Calculated properties

Calculations on tetragonal GaSbO4 (I4_1/a) with r2SCAN yield a formation energy per atom of -1.61 eV per atom.
Calculations on monoclinic Mg10MnBi6Te2 (Pm) with r²SCAN+rVV10 yield an E(trial's own order) − E(lowest order found, collinear or not) of 0.0 meV per magnetic atom, an energy gain of noncollinear order at fixed geometry of 0.0 meV per magnetic atom, an energy gain of noncollinear order over the lowest collinear state of 0.0 meV per magnetic atom, an energy gain of noncoplanar order over the lowest coplanar or collinear state of 0.0 meV per magnetic atom, an E_FM − E_min (minimum over collinear and non-collinear orders) of 123 meV per magnetic atom and a magnetization allowing for noncollinear spins of 0.00 T.
With r2SCAN, we obtain for orthorhombic Mn2C (210) (Pnnm) a WF of 4.15 eV.
Calculations on hexagonal Co2BeB (21-30) (P-6m2) with r2SCAN yield an E_surf of 2.13 J m-2.
Calculations on orthorhombic RbAgFeF6 (Imm2) with r²SCAN+U yield a calculated band-gap energy of 0.54 eV.
With r²SCAN+rVV10, we obtain for monoclinic Cu2CTe3 (P2_1/m) a crystallographic density D_x of 6.44 g cm⁻³, a formation energy with respect to competing phases of 33 meV/atom, a cohesive energy per atom of 3.93 eV per atom and a density of states at the Fermi level of 0.25 per eV per atom.
Calculations on monoclinic NbNi3P3 (Cm) (no spin) with r²SCAN+rVV10 yield a volume of 13.1 Å^3/atom.
Calculations on triclinic MgGe(OH)6 (P-1) with HSE06+D3 yield a formation energy per atom of -1.53 eV per atom.